Computed values

A neutral silver-on-cobalt antisite defect in Co$_4$AgSe$_8$ in I$\bar{4}$m2, tetragonal (supercell size: 26 atoms, reference: pure elements) was studied in PBEsol, where its formation energy E$_f$ equals 1.59 eV. Neutral interstitial arsenic in Sr$_8$AuAs$_5$ in I$\bar{4}$, tetragonal (supercell size: 28 atoms, reference: pure elements) was studied in r2SCAN+rVV10 (remark: doubtful: it includes the strain energy of another functional's geometry), where its formation energy E$_f$ equals -0.13 eV.